CoPtF6 [R-3] was studied in DFT-r2SCAN (remark: without scattering by spins), where its lattice contribution to the thermal conductivity along a at 300 K (Boltzmann transport, r2SCAN functional) equals 8.80 W/mK, its κ_lat,b (300 K, BTE, r2SCAN) equals 8.80 W/mK, its lattice thermal conductivity along the c axis at 300 K (BTE, r2SCAN) equals 12.87 W/mK, its lattice contribution to the thermal conductivity at 300 K (directional average, single isotope per element, r2SCAN + BTE) equals 10.17 W/mK and its largest principal value of the r2SCAN BTE lattice thermal conductivity tensor at 300 K equals 12.87 W/mK. Within DFT-r2SCAN, monoclinic zirconium dioxide is found to have a lattice contribution to the thermal conductivity along a at 300 K (Boltzmann transport, r2SCAN functional) of 9.92 W/mK, a κ_lat,b (300 K, BTE, r2SCAN) of 11.61 W/mK, a lattice thermal conductivity along the c axis at 300 K (BTE, r2SCAN) of 9.03 W/mK, a Λ_50 at 300 K (phonon BTE, r2SCAN) of 24.9 nm, a lattice contribution to the thermal conductivity at 300 K (directional average, single isotope per element, r2SCAN + BTE) of 10.38 W/mK and a Γ_4ph/Γ_total of heat-carrying phonons at 300 K (r2SCAN, BTE) of 4.4 %. As measured, it has a thermal conductivity of 7.1 W/(m K) (monoclinic, ceramic, 298 K). Within DFT-r2SCAN, LiMgInO3 [Imm2] is found to have a lattice contribution to the thermal conductivity along a at 300 K (Boltzmann transport, r2SCAN functional) of 9.32 W/mK, a κ_lat,b (300 K, BTE, r2SCAN) of 8.60 W/mK, a lattice thermal conductivity along the c axis at 300 K (BTE, r2SCAN) of 5.56 W/mK, a Λ_50 at 300 K (phonon BTE, r2SCAN) of 61.3 nm, a lattice contribution to the thermal conductivity at 300 K (directional average, single isotope per element, r2SCAN + BTE) of 7.85 W/mK and a Γ_4ph/Γ_total of heat-carrying phonons at 300 K (r2SCAN, BTE) of 12.5 %. Ca2InSbO6 [P21/c] was studied in DFT-r2SCAN, where its lattice contribution to the thermal conductivity along a at 300 K (Boltzmann transport, r2SCAN functional) equals 4.90 W/mK, its κ_lat,b (300 K, BTE, r2SCAN) equals 4.91 W/mK, its lattice thermal conductivity along the c axis at 300 K (BTE, r2SCAN) equals 5.26 W/mK, its Λ_50 at 300 K (phonon BTE, r2SCAN) equals 35.6 nm, its lattice contribution to the thermal conductivity at 300 K (directional average, single isotope per element, r2SCAN + BTE) equals 5.02 W/mK and its Γ_4ph/Γ_total of heat-carrying phonons at 300 K (r2SCAN, BTE) equals 13.4 %. yttrium calcium oxyborate (Ca4YO(BO3)3) [Cm] was studied in DFT-r2SCAN, where its lattice contribution to the thermal conductivity along a at 300 K (Boltzmann transport, r2SCAN functional) equals 1.68 W/mK, its κ_lat,b (300 K, BTE, r2SCAN) equals 1.59 W/mK, its lattice thermal conductivity along the c axis at 300 K (BTE, r2SCAN) equals 2.22 W/mK, its Λ_50 at 300 K (phonon BTE, r2SCAN) equals 4.8 nm, its lattice contribution to the thermal conductivity at 300 K (directional average, single isotope per element, r2SCAN + BTE) equals 1.87 W/mK and its Γ_4ph/Γ_total of heat-carrying phonons at 300 K (r2SCAN, BTE) equals 31.0 %. In the lab, it shows a thermal conductivity of 3.01 W/(m K) (single crystal, along Z, 293 K, along dielectric axis Z) and a thermal conductivity of 2.6 W/(m K) (single crystal, along X, 293 K, along dielectric axis X). strontium gallium germanate (Sr3Ga2Ge4O14) [C2] was studied in DFT-r2SCAN, where its lattice contribution to the thermal conductivity along a at 300 K (Boltzmann transport, r2SCAN functional) equals 1.80 W/mK, its κ_lat,b (300 K, BTE, r2SCAN) equals 1.49 W/mK, its lattice thermal conductivity along the c axis at 300 K (BTE, r2SCAN) equals 2.46 W/mK, its Λ_50 at 300 K (phonon BTE, r2SCAN) equals 12.5 nm, its lattice contribution to the thermal conductivity at 300 K (directional average, single isotope per element, r2SCAN + BTE) equals 1.92 W/mK and its Γ_4ph/Γ_total of heat-carrying phonons at 300 K (r2SCAN, BTE) equals 18.7 %. Within r²SCAN+rVV10, CsDyCdTe3 [Cmcm] is found to have a lattice contribution to the thermal conductivity along a at 300 K (Boltzmann transport, r2SCAN functional) of 1.59 W/mK, a κ_lat,b (300 K, BTE, r2SCAN) of 0.46 W/mK, a lattice thermal conductivity along the c axis at 300 K (BTE, r2SCAN) of 1.14 W/mK, a Λ_50 at 300 K (phonon BTE, r2SCAN) of 15.8 nm, a lattice contribution to the thermal conductivity at 300 K (directional average, single isotope per element, r2SCAN + BTE) of 1.07 W/mK and a Γ_4ph/Γ_total of heat-carrying phonons at 300 K (r2SCAN, BTE) of 12.4 %. TlInS2-III [P63/mmc] was studied in r²SCAN+rVV10, where its lattice contribution to the thermal conductivity along a at 300 K (Boltzmann transport, r2SCAN functional) equals 1.83 W/mK, its κ_lat,b (300 K, BTE, r2SCAN) equals 1.83 W/mK, its lattice thermal conductivity along the c axis at 300 K (BTE, r2SCAN) equals 1.30 W/mK, its Λ_50 at 300 K (phonon BTE, r2SCAN) equals 7.9 nm, its lattice contribution to the thermal conductivity at 300 K (directional average, single isotope per element, r2SCAN + BTE) equals 1.66 W/mK and its Γ_4ph/Γ_total of heat-carrying phonons at 300 K (r2SCAN, BTE) equals 14.4 %.